Computed values

DFT-LDA run on L10-ordered MnGa, at p = 9 GPa finished: DOS near E_F (about ±0.2 eV) = 0.491 states/eV per atom, average v_F = 4.985 10⁵ m/s, spin polarization near E_F = -27.03 %, maximum local spin moment = 2.334 μB
DFT (PBE) run on lanthanum iron phosphide (LaFe2P2) [No. 139], at p = 2.5 GPa finished: DOS near E_F (about ±0.2 eV) = 0.687 states/eV per atom
DFT-LDA run on Li2Mg3As2Te [No. 123], cell parameters taken from Li2Mg3As2Se finished: DOS near E_F (about ±0.2 eV) = 0.259 states/eV per atom
DFT-LDA run on Si2CGe [Pmn21] finished: DOS near E_F (about ±0.2 eV) = 0.111 states/eV per atom
DFT (PBE) run on chromium silicide (Cr3Si) [No. 225], +3% equibiaxial strain in (110), other strain components zero (remark: doubtful) finished: DOS near E_F (about ±0.2 eV) = 0.734 states/eV per atom, average v_F = 2.159 10⁵ m/s, spin polarization near E_F = -75.31 %, maximum local spin moment = 1.638 μB, strain energy per atom = 25.82 meV/atom, mean biaxial stress (tension positive) = 11.06 GPa
DFT (PBE) run on Pt-Pd-Ni compound PtPdNi2 [No. 12] finished: DOS near E_F (about ±0.2 eV) = 1.436 states/eV per atom, average v_F = 2.619 10⁵ m/s, spin polarization near E_F = -68.58 %, maximum local spin moment = 0.808 μB
GFN1-xTB (tight binding) run on ordered Ge0.2Si0.8C [No. 160], at p = 10 GPa finished: DOS near E_F (about ±0.2 eV) = 0.150 states/eV per atom
DFT-LDA run on tin mercury sulfide (SnHg3S4) [No. 123] finished: DOS near E_F (about ±0.2 eV) = 0.263 states/eV per atom